{"compound": "SrAg2Ga3", "space_group": "P6/mmm", "method": "PET-OMAD-S (machine-learned potential)", "formation energy [eV/atom]": -0.30}
{"compound": "spinel Co3Se4", "space_group": "Fd-3m, No. 227", "measured": "Co0.75Se (alloy, γ): formation enthalpy = -71.4 kJ/mol (873 K result recalculated to 298 K with estimated heat capacity, isopiestic vapour pressure)", "method": "PET-OMat-S (machine-learned potential)", "formation energy [eV/atom]": -0.28}
{"compound": "Hf4Pt3Ag", "space_group": "Pm, No. 6", "method": "r²SCAN+rVV10", "formation energy [eV/atom]": -0.88}
{"compound": "CoAg2AuIn2", "space_group": "P-4m2", "method": "PBEsol", "formation energy [eV/atom]": 0.11}
{"compound": "Co5CuAl4", "space_group": "P4/mmm", "method": "LDA", "remark": "doubtful: it includes the strain energy of another functional's geometry", "formation energy [eV/atom]": -0.44}
{"compound": "Sc3Co2Ag3", "space_group": "P-62m, No. 189", "method": "optB86b-vdW", "formation energy [eV/atom]": -0.27}
{"compound": "ZnSnCl6", "space_group": "P312", "method": "r2SCAN", "formation energy [eV/atom]": -1.13}
{"compound": "IrNiPd4", "space_group": "Amm2, No. 38", "method": "PET-OMat-S (machine-learned potential)", "formation energy [eV/atom]": 0.11}
{"compound": "LuFeSi", "space_group": "Pnma, No. 62", "method": "HSE06", "formation energy [eV/atom]": -0.15}
{"compound": "Co3PtAl4", "space_group": "Pmmm, No. 47", "method": "SevenNet-0 (machine-learned potential)", "remark": "doubtful: it relaxed to a cell whose proportions differ from the given one's by over 8%", "formation energy [eV/atom]": -0.72}
{"compound": "Sn4SSe2Te", "space_group": "P4/mmm, No. 123", "method": "LDA", "formation energy [eV/atom]": -0.39}
{"compound": "Zr2VNi3", "space_group": "R-3m, No. 166", "method": "LDA", "formation energy [eV/atom]": -0.35}
{"compound": "AuCuBrI", "space_group": "P3m1", "method": "PET-OMat-S (machine-learned potential)", "formation energy [eV/atom]": -0.15}
{"compound": "Mn3Pt", "space_group": "Pm-3n, No. 223", "method": "SCAN", "remark": "not the ground state; doubtful: it includes the strain energy of another functional's geometry", "formation energy [eV/atom]": -0.19}
{"compound": "PtAuIn3", "space_group": "P2/m, No. 10", "method": "r2SCAN", "formation energy [eV/atom]": -0.39}
{"compound": "Ag2FeCuSb2O8", "space_group": "P-4", "method": "LDA", "remark": "doubtful: it includes the strain energy of another functional's geometry", "formation energy [eV/atom]": -0.83}
{"compound": "MnIn", "space_group": "P4/mmm, No. 123", "method": "TPSS", "formation energy [eV/atom]": 0.18}
{"compound": "BaIr2In9", "space_group": "P6/mmm, No. 191", "method": "MACE-MPA-0 (machine-learned potential)", "formation energy [eV/atom]": -0.27}
{"compound": "Pd5CdSb", "space_group": "P4/mmm, No. 123", "method": "PET-OMAD-S (machine-learned potential)", "formation energy [eV/atom]": -0.37}
{"compound": "PrNiSi", "space_group": "P4/nmm, No. 129", "method": "PBEsol", "formation energy [eV/atom]": -0.73}
{"compound": "Ga6Te2Se3S", "space_group": "P3m1, No. 156", "method": "HSE06+D3(BJ)", "formation energy [eV/atom]": -0.57}
{"compound": "Ba2CaF6", "space_group": "I4/mmm, No. 139", "method": "PBEsol", "formation energy [eV/atom]": -3.77}
{"compound": "NbWMo2Si2Ge6", "space_group": "Imm2, No. 44", "method": "PBEsol", "formation energy [eV/atom]": -0.28}
{"compound": "Ag2HfSe3", "space_group": "Cmc21, No. 36", "method": "r2SCAN", "remark": "doubtful: it includes the strain energy of another functional's geometry", "formation energy [eV/atom]": -0.68}